Simulation summary

crystal	space group	system	method	remark	result
gas-phase protolysis Ru(CH3)Cp(CO)2 + CH3CH2OH → Ru(CH3CH2O)Cp(CO)2 + CH4	-	-	ωB97M-V//ωB97X-D3(BJ)	-	Eckart tunneling factor at the highest transition state (100 °C) 2.1; Eckart tunneling factor at the highest transition state (200 °C) 1.6; Eckart tunneling factor at the highest transition state (300 °C) 1.3; Eckart tunneling factor at the highest transition state (400 °C) 1.2
amorphous indium gallium oxide with an atomic In:Ga ratio of 1:5	-	Ga atom (bonded to 6 O; to 5 O without the defect; 3.58 Å from the defect) at interstitial H (charge -1; as a hydroxyl; nearest metals Ga at 2.3 Å, Ga at 2.5 Å, Ga at 2.6 Å, Ga at 2.7 Å and Ga at 2.7 Å)	r²SCAN	such values missed their lab check; a learned potential made the glass; metals trap two of the electrons, and in HSE06 such forms are almost never as stable as charge +1; includes a lasting rearrangement of the glass	quadrupole coupling C_Q of ⁷¹Ga -10.0 MHz; field-gradient asymmetry η 0.29
interfacial Re at coincident Mo(110)/w-AlN(000-1) (N-terminated)	-	one solute atom per 0.84 nm², with AlN strained 1.4% and -0.6% to fit a 6:5 surface-cell match at 19.5° rotation	PBEsol	not checked against measurements; an idealized interface, with no sites tried inside the AlN	segregation energy from a substitutional site in bulk Mo (negative if bound) (most stable site) -0.07 eV
ZB GaAs	-	interstitial As (As<sub>i</sub>), total magnetic moment 0 μB for q = +1 and 1 μB for q = 0, metastable configuration at q = 0	HSE06 + one-dimensional multiphonon theory	one vibration describes it poorly; other routes probably dominate; such values missed their lab check badly, and real capture can be far faster	direct multiphonon capture cross-section at 300 K (electron capture at charge +1) 2.4e-17 cm²; direct multiphonon capture cross-section at 150 K (electron capture at charge +1) 7.2e-20 cm²; direct multiphonon capture cross-section at 450 K (electron capture at charge +1) 1.3e-16 cm²; direct multiphonon capture coefficient at 300 K (electron capture at charge +1) 1.1e-09 cm³/s; activation energy of the capture cross-section near 300 K (electron capture at charge +1) 0.14 eV
Ni(N,N,N',N'-tetramethylethylenediamine)Cl<sub>2</sub>* + AlI<sub>2</sub>* → Ni(N,N,N',N'-tetramethylethylenediamine)Cl* + AlClI<sub>2</sub>* on Al-terminated NiAl(100)	-	tmeda: tetramethylethylenediamine	harmonic transition-state theory on optB88-vdW//rev-vdW-DF2	the same calculation in rev-vdW-DF2 missed its lab check on barriers; the barrier may be far too high, as the path may not begin at the reactant's lowest pose; only an estimate, as no saddle converged; further bonds break past the saddle	log10 of the backward rate constant in s⁻¹ (300 °C, per site at unit coverages) 2.4
CrO<sub>2</sub>Cl<sub>2</sub> + H<sub>2</sub>O<sub>2</sub> → CrO<sub>2</sub>(OOH)Cl + HCl protolysis transition state in the gas phase	-	reaction path with spin multiplicity 1	ωB97X-D3(BJ)	-	magnitude of the imaginary frequency 219 cm-1; Cl-H distance (additional bond between the two reactants) 2.12 Å; Cl-H Mayer bond order (additional bond between the two reactants) 0.14; total Hirshfeld charge on the first reactant's atoms -0.13 e
amorphous SiO<sub>2</sub> surface carrying 4.1 × 10¹⁴ OH/cm²	-	band of the symmetric C-H stretch of CH3 bonded to O (the lower in wavenumber of 2 such; one mode per cell) at the reacting site after the step O-H* + O-Hf(OMe)3* → (O)2Hf(OMe)2* + MeOH (earlier: Hf(OMe)4 monomer binds at O-H and loses OMe as MeOH), lateral cell size 1.5 nm²	r²SCAN+rVV10	one small patch, and a learned potential made the glass; the product may have lower forms	mean length of the stretching bonds 1.101 Å; Cartesian force constant between the bond's two atoms (along the bond) 27.7 eV/Å²
HfZrO<sub>4</sub> (hafnium zirconium oxide)	Pc, #7	Ti substitutional on Hf (Ti<sub>Hf</sub>), N↑ − N↓ equivalent to 0 μB at q = 0 and 1 μB at q = -1	r²SCAN	the host also self-traps holes; such barriers missed their lab check, and real ones can be far lower	classical capture barrier from the configuration-coordinate curves (hole capture at charge -1) 1.86 eV; Marcus capture barrier (hole capture at charge -1) 1.53 eV
amorphous indium gallium oxide with an atomic In:Ga ratio of 1:1	-	O atom (neighbours In at 2.05 Å (which has 4 O), In at 2.28 Å (6 O), In at 2.29 Å (6 O), In at 2.56 Å (7 O); 3.61 Å from the defect) at an O vacancy holding two H (charge 0; as two H on metals; the missing O was bonded to 3 In and 1 Ga; nearest metals In at 1.9 Å, In at 2.1 Å, Ga at 2.4 Å, In at 2.5 Å and In at 3.9 Å)	HSE06 ΔSCF on r²SCAN geometries	not checked against measurements; a learned potential made the glass	core-level O 1s binding-energy shift (relative to its element's mean in the defect-free film) -0.43 eV
gaseous GaH3(py)	-	name: trihydrido(pyridine)gallium	binary-encounter-Bethe (BEB) theory on G0W0 levels//ωB97X-D3(BJ)	not checked against measurements	electron-impact ionization rate coefficient (Maxwellian electrons, kT = 2 eV) 5e-16 m³/s; electron-impact ionization rate coefficient (Maxwellian electrons, kT = 3 eV) 3.9e-15 m³/s; electron-impact ionization rate coefficient (Maxwellian electrons, kT = 5 eV) 2.4e-14 m³/s; electron-impact ionization rate coefficient (Maxwellian electrons, kT = 10 eV) 1.2e-13 m³/s
non-crystalline In–Ga–Zn oxide with [In]:[Ga]:[Zn] = 5:1:6	-	O atom (bonded to 2 Ga and 1 Zn; 2.73 Å from the defect) at interstitial H (charge -1; as a hydroxyl; nearest metals Ga at 2.4 Å, In at 2.5 Å, Ga at 2.5 Å, Zn at 2.6 Å and Zn at 2.6 Å)	HSE06 on r²SCAN geometries	such values missed their lab check; a learned potential made the glass; it may ionize in a larger cell; metals trap two of the electrons, and in HSE06 such forms are almost never as stable as charge +1; includes a lasting rearrangement of the glass	quadrupole coupling C_Q of ¹⁷O 5.36 MHz
MgO (magnesium oxide)	Fm-3m, #225	Ti–Sc defect pair (Ti<sub>Mg</sub>–Sc<sub>Mg</sub>), global-minimum configuration found for each charge state	DD-r²SCAN	not checked against measurements	transition level above valence band (+1/0) 6.97 eV; pressure coefficient of the transition level's height above the valence band (+1/0) 6 meV/GPa; pressure coefficient of the transition level's depth below the conduction band (+1/0) 59 meV/GPa
wurtzite AlN	P63mc	Hf on Al's site next to Hf on Al's site, charge 0, spin 1, about Cs symmetry, nucleus: Al with 4 N at 1.80 to 1.90 Å, 3.28 Å from the atom with the most spin	DD-PBE0 on HSE06 geometries	the ground state is unsure	quadrupole coupling eQVzz/h of ²⁷Al 3.48 MHz; net spin on the atom (in its Voronoi cell) 0.020 electrons
CH2CH2OH adsorbed on Ru(0001) precovered with 1.9 (Cp) per nm²	-	1.59 nm² cell	optB88-vdW//rev-vdW-DF2	the same calculation in rev-vdW-DF2 missed its lab check on clean surfaces	formation energy (against CH4(g), H2O(g) and H2(g)) 1.36 eV
single Cr adatom on clean TiC(100)	-	-	transition-state theory on RPBE with r²SCAN+rVV10's prefactor	the same calculation in r2SCAN+rVV10 missed its lab check on barriers; only a scale, as the barrier is under 3 kT	rate per path of hopping in the easiest direction (400 °C) 4.4e+10 s⁻¹
HfOF<sub>2</sub> in amorphous form	-	reaction HfI3* + F* + HI(g) → HfI4* + HF(g) at a top Hf atom (originally bonded to 6 F), lateral cell area of 1.39 nm²	HSE06-D3(BJ)//r²SCAN+rVV10	not checked against measurements; a state may be metastable; one site of one small amorphous model	reaction energy of the ligand's uptake 0.58 eV